Sr4Ti4O11 (100) surface (space group Amm2, No. 38), Ti2O3-terminated, with 2 O beneath; r2SCAN; work function: 3.03 eV
CaPt2Si2 (001) surface (space group P4/nmm, No. 129), Ca-terminated, with Pt beneath; r2SCAN; work function: 2.16 eV